Computed values

With HSE06, we obtain for Ti3Fe5RuSi3 (space group Imm2) an enthalpy of formation of -0.4 eV/atom.
With HSE06+D3, we obtain for V3NbO10 (space group Pm) (remark: doubtful: the cell and its end members may not have kept one structure) an excess enthalpy over a mechanical mixture of Pmmn V2O5 and Pmmn Nb2O5 of 18.84 meV/atom.